Simulation summary

crystal & symmetry & theory & modulus of rigidity [GPa] & Young's modulus (Y) [GPa] \\
\hline
UTcC$_2$ & Pnma & DFT-r2SCAN & 135 & 346 \\
AgBC$_4$N$_4$ & P$\bar{4}$3m & r²SCAN+rVV10 & 2 & 6 \\
Al$_2$GeO$_4$(OH)$_2$ & C2/c & DFT-r2SCAN & 80 & 198 \\
PrRu3B2 & P6/mmm & DFT-r2SCAN & 107 & 277 \\
CsNa2BN2 & I4/mmm & DFT-r2SCAN & 23 & 58 \\
Al$_2$Te$_4$O$_{11}$ & P2$_1$/c & DFT-r2SCAN & 42 & 103 \\
Th$_4$N & Pm$\bar{3}$m & DFT-r2SCAN & 45 & 114 \\
Cd4Te3S & Pmm2 & r²SCAN+rVV10 & 14 & 38 \\
Ni$_2$FeSbO$_6$ & R3 & DFT-r2SCAN & 88 & 231 \\
LiZr3In4 & I4/mmm & r²SCAN+rVV10 & 52 & 131 \\
CsPtHg$_3$ & Pm$\bar{3}$m & DFT-r2SCAN & 17 & 44 \\
MgCd$_2$O$_3$ & Cmc2$_1$ & DFT-r2SCAN & 25 & 71 \\
ScTe3 & P21/m & r²SCAN+rVV10 & 15 & 39 \\
SrGe$_2$O$_5$ & C2/c & DFT-r2SCAN & 28 & 71 \\
Cu$_4$NiS$_4$ & I$\bar{4}$2m & DFT-r2SCAN & 31 & 83 \\
KSc$_5$Se$_8$ & C2/m & r²SCAN+rVV10 & 25 & 64 \\